Simulation summary

Cs2NaTiF6 (space group Fm-3m, cubic), (110) slab, 6.2 Å slab; r2SCAN meta-GGA; ionization energy: 2.5 eV
SrCl4 (space group P-1, triclinic), (100) slab, 10.2 Å slab; PBEsol+D3(BJ); ionization energy: 7.3 eV
In2AlAs2Sb (space group Cm, monoclinic), (010) slab, 4.3 Å slab; HSE12; ionization energy: 5.7 eV
Hf5S7Se3 (space group Cm), sheet, 1 layer; DFT (PBEsol); ionization energy: 6.0 eV
GaAl3BAs5 (space group Imm2), (100) surface, 3.9 Å film; r2SCAN meta-GGA; ionization energy: 5.4 eV
GaInAs2 (space group Pmc2_1, orthorhombic), (110) slab, 3.6 Å slab; sX-LDA; ionization energy: 5.7 eV
Ca2CdSb2 (space group Cmc2_1, orthorhombic), (010) slab, 8.6 Å slab; r2SCAN meta-GGA; ionization energy: 3.3 eV
distorted perovskite CaHfS3, (100) slab, 3.5 Å slab; r2SCAN meta-GGA; ionization energy: 5.4 eV
Ba2AuSb, (110)-cut slab, ≈12-Å-thick layer with the outermost Sb substituted by Bi, indices in the ordered crystal's lattice basis; HSE06 hybrid DFT; ionization energy: 3.1 eV
MgF2, (110)-cut slab, approximately 10 Å thick, with Br on the outermost F sites; r²SCAN+D3(BJ)-ATM; ionization energy: 5.1 eV
SiN2 (space group Pa-3), (001) surface, 4.4 Å film; HSE06 hybrid DFT; ionization energy: 6.5 eV
MgZn3SeTe3 (space group Cm, monoclinic), (010) slab, 6.4 Å slab; r2SCAN meta-GGA; ionization energy: 5.8 eV
LiSO3F (space group C2/m, monoclinic), 2D sheet, N = 2 layers; HSE06 hybrid DFT; ionization energy: 9.4 eV
CdGaNO (space group Pca2_1, orthorhombic), (110) slab, 8.9 Å slab; optB86b-vdW; ionization energy: 5.6 eV
GaSF, 2D sheet; DFT (PBEsol) (remark: doubtful); ionization energy: 7.0 eV
HgZn2S3 (space group Cmc2_1, orthorhombic), (110) slab, 7.6 Å slab; HSE06 hybrid DFT; ionization energy: 6.6 eV